formula & space group & case & functional & result & experiment \\
\hline
BiFeCaPbO6 & F-43m & in the unit cell of PbCaFeNbO6 & AM05+U & theoretical band gap Eg 0.00 eV & - \\
eta2-CuAl & C2/m & - & DFT (LDA) & a 11.82 Å; lattice constant b 4.017 Å; lattice constant c 6.767 Å; volumetric mass density 5.703 g/cc; mean nearest-neighbor separation 2.418 Å; conventional unit cell angle β 124.9 deg & density 5.31 g/cm³ (η) \\
Nb2CaSrO6 & P4/mmm & - & DFT (r2SCAN) & ΔHf -3.04 eV/atom & - \\
L1₀-ordered AuAg & - & [100] axis strained uniaxially by +2% & DFT-PBE & theoretical band gap Eg 0.00 eV & - \\